Computed values

amorphous In-Ga-Zn-O (In:Ga:Zn = 1:2:1), O atom (neighbours Ga at 1.93 Å (which has 4 O), Ga at 1.97 Å (4 O), In at 2.34 Å (5 O), In at 2.36 Å (6 O); 3.12 Å from the defect) at an O vacancy holding one H (charge 0; as H on metal; the missing O was bonded to 1 In, 1 Ga and 1 Zn; nearest metals Zn at 1.7 Å, Ga at 2.0 Å, In at 2.6 Å, Ga at 3.1 Å and Ga at 3.3 Å)
functional: LAK on r2SCAN geometries
remark: not checked against measurements; a learned potential made the glass; it may ionize in a larger cell; this form is never the stable one in HSE06
oxygen-17 isotropic hyperfine coupling (HFC): -47.4 MHz
¹⁷O hyperfine coupling Axx (smallest-magnitude principal value): -39.5 MHz
intermediate-magnitude ¹⁷O A-tensor principal component: -39.9 MHz
largest-magnitude principal value of the ¹⁷O hyperfine tensor: -62.7 MHz

amorphous Ga-Zn oxide (Ga:Zn = 1:2), O atom (neighbours Ga at 1.84 Å (which has 4 O), Zn at 1.92 Å (3 O), Zn at 1.93 Å (4 O); 2.74 Å from the defect) at an O vacancy with one H 2.1 Å away (charge 0; as H on metal; the missing O was bonded to 1 Ga and 3 Zn; the metals nearest to the vacant site are Ga at 1.7 Å, Zn at 2.1 Å, Zn at 2.4 Å, Zn at 2.4 Å and Zn at 3.3 Å)
functional: DFT-r2SCAN
remark: not checked against measurements; a learned potential made the glass; it may ionize in a larger cell; this form is never the stable one in HSE06
oxygen-17 isotropic hyperfine coupling (HFC): -115 MHz
¹⁷O hyperfine coupling Axx (smallest-magnitude principal value): -106 MHz
intermediate-magnitude ¹⁷O A-tensor principal component: -106 MHz
largest-magnitude principal value of the ¹⁷O hyperfine tensor: -132 MHz

Ga-Zn-O in the amorphous phase (Ga:Zn at. ratio 5:1), O atom (neighbours Ga at 1.79 Å (which has 3 O), Ga at 1.82 Å (4 O), Zn at 2.08 Å (5 O); 3.11 Å from the defect) at an O vacancy with one H 2.2 Å away (charge 0; as H on metal; the missing O was bonded to 2 Ga and 1 Zn; the metals nearest to the vacant site are Ga at 1.8 Å, Ga at 2.0 Å, Zn at 2.4 Å, Ga at 3.1 Å and Ga at 3.1 Å)
functional: HSE06 on r2SCAN geometries
remark: not checked against measurements; a learned potential made the glass; this form is never the stable one in HSE06
oxygen-17 isotropic hyperfine coupling (HFC): -8.7 MHz
¹⁷O hyperfine coupling Axx (smallest-magnitude principal value): 3.3 MHz
intermediate-magnitude ¹⁷O A-tensor principal component: 3.8 MHz
largest-magnitude principal value of the ¹⁷O hyperfine tensor: -33.0 MHz

amorphous In-Ga-Zn-O (In:Ga:Zn = 1:3:6), O atom (neighbours Ga at 1.86 Å (which has 3 O), Zn at 1.93 Å (5 O), Zn at 1.99 Å (4 O); 3.92 Å from the defect) at an O vacancy holding one H (charge 0; as H on metal; the missing O was bonded to 2 Ga and 2 Zn; nearest metals Ga at 1.8 Å, Ga at 2.1 Å, Zn at 2.5 Å, Zn at 2.9 Å and Zn at 2.9 Å)
functional: LAK on r2SCAN geometries
remark: not checked against measurements; a learned potential made the glass; this form is never the stable one in HSE06
oxygen-17 isotropic hyperfine coupling (HFC): -68.7 MHz
¹⁷O hyperfine coupling Axx (smallest-magnitude principal value): -54.3 MHz
intermediate-magnitude ¹⁷O A-tensor principal component: -54.6 MHz
largest-magnitude principal value of the ¹⁷O hyperfine tensor: -97.4 MHz

amorphous In-Ga oxide (In:Ga = 1:5), O atom (neighbours Ga at 1.87 Å (which has 4 O), Ga at 1.89 Å (4 O), In at 2.17 Å (4 O); 6.4 Å from the defect) at an O vacancy holding one H (charge 0; as H on metal; the missing O was bonded to 1 In and 2 Ga; nearest metals Ga at 1.9 Å, In at 2.2 Å, Ga at 2.3 Å, Ga at 3.1 Å and Ga at 3.5 Å)
functional: DFT-r2SCAN
remark: not checked against measurements; a learned potential made the glass; this form is never the stable one in HSE06
oxygen-17 isotropic hyperfine coupling (HFC): -65.9 MHz
¹⁷O hyperfine coupling Axx (smallest-magnitude principal value): -56.4 MHz
intermediate-magnitude ¹⁷O A-tensor principal component: -56.7 MHz
largest-magnitude principal value of the ¹⁷O hyperfine tensor: -84.5 MHz

amorphous In-Ga-Zn oxide (In:Ga:Zn = 4:2:3), O atom (neighbours In at 2.07 Å (which has 5 O), In at 2.11 Å (6 O), In at 2.11 Å (4 O); 3.25 Å from the defect) at an O vacancy holding one H (charge 0; as H on metal; the missing O was bonded to 3 In; nearest metals In at 2.0 Å, In at 2.0 Å, In at 2.3 Å, Zn at 2.8 Å and Zn at 3.0 Å)
functional: DFT-r2SCAN
remark: not checked against measurements; a learned potential made the glass; it may ionize in a larger cell; this form is never the stable one in HSE06
oxygen-17 isotropic hyperfine coupling (HFC): -59.9 MHz
¹⁷O hyperfine coupling Axx (smallest-magnitude principal value): -51.7 MHz
intermediate-magnitude ¹⁷O A-tensor principal component: -52.0 MHz
largest-magnitude principal value of the ¹⁷O hyperfine tensor: -76.2 MHz

amorphous In-Ga-Zn oxide (In:Ga:Zn = 3:1:1), O atom (neighbours Zn at 1.94 Å (which has 4 O), In at 2.13 Å (4 O), In at 2.13 Å (5 O); 3.48 Å from the defect) at an O vacancy holding one H (charge 0; as H on metal; the missing O was bonded to 2 In and 1 Zn; nearest metals In at 1.9 Å, Zn at 2.0 Å, In at 2.5 Å, Ga at 3.3 Å and In at 3.5 Å)
functional: HSE06 on r2SCAN geometries
remark: not checked against measurements; a learned potential made the glass; it may ionize in a larger cell; this form is never the stable one in HSE06
oxygen-17 isotropic hyperfine coupling (HFC): -26.9 MHz
¹⁷O hyperfine coupling Axx (smallest-magnitude principal value): -19.6 MHz
intermediate-magnitude ¹⁷O A-tensor principal component: -19.9 MHz
largest-magnitude principal value of the ¹⁷O hyperfine tensor: -41.3 MHz

a-InGaZnO4 (low density, 5.24 g/cc), O atom (neighbours Zn at 2.02 Å (which has 4 O), In at 2.07 Å (6 O), Zn at 2.14 Å (5 O), In at 2.18 Å (4 O); 5.28 Å from the defect) at an O vacancy holding one H (charge 0; as H on metal; the missing O was bonded to 2 Ga and 1 Zn; nearest metals Ga at 1.7 Å, Zn at 2.0 Å, Ga at 2.3 Å, Zn at 3.0 Å and Zn at 3.4 Å)
functional: HSE06 on r2SCAN geometries
remark: not checked against measurements; a learned potential made the glass; it may ionize in a larger cell; this form is never the stable one in HSE06
oxygen-17 isotropic hyperfine coupling (HFC): -70.7 MHz
¹⁷O hyperfine coupling Axx (smallest-magnitude principal value): -56.0 MHz
intermediate-magnitude ¹⁷O A-tensor principal component: -56.1 MHz
largest-magnitude principal value of the ¹⁷O hyperfine tensor: -99.9 MHz